r²SCANh run on nine-layer rhombohedral barium ruthenate finished: Ru spin moment = 1.18 μ_B
r²SCAN+D4 run on B2 RuGa (Pm-3m) finished: Ru spin moment = 0.00 μ_B
r²SCAN0 run on pyrite-type ruthenium dioxide finished: Ru spin moment = 1.17 μ_B